{"formula": "H at the Σ7 (0001) twist GB in hcp Ru", "case": "most stable interstitial site, solute coverage of 1 atom per 1.33 nm²", "xc": "DFT (r2SCAN)", "remark": "this method missed its lab check", "ΔE_seg from a bulk Ru interstitial site (negative = attractive) [eV]": -0.21}